First-principles data

Crystal  System  Method  Number of atoms left out of place (interstitial, shifted or on another element's site)  Number of atoms that took a like atom's site  Final distance of the struck atom from its site [Å]
Sb2Te3  recoiling Te atom, tetradymite structure, bonded to 3 Sb, 140-atom cell at 0 K, at r2SCAN+rVV10's lattice, kicked about 3° off [000-1], 121° from pointing at a bonded neighbour, on a line that passes 2.2 Å from the Sb atom 4.8 Å ahead, one trajectory after a recoil of 10.9 eV  r2SCAN molecular dynamics  2  0.00  2.1